First-principles data

* tetragonal MnPd₅Sb [P4/mmm, No. 123]: DFT (LDA) cell volume per atom 15.7 A^3/atom
* LaZrAgN [Cmcm], +1% biaxial strain in the (100) plane: PET-MAD-S 1.6 (machine-learned potential) cell volume per atom 20.1 A^3/atom
* PbRu2S6 [P-31m], at 4 GPa: HISS cell volume per atom 17.7 A^3/atom
* Fr2NaLiS2 [P-4m2]: DFT-PBEsol cell volume per atom 28.4 A^3/atom